{"formula": "PdPt7", "sg": "Fm-3m", "xc": "DFT-r2SCAN", "volume [Å³ per atom]": 15.2}
{"formula": "ThW2SiC", "sg": "Cmcm", "xc": "DFT-r2SCAN", "volume [Å³ per atom]": 16.9}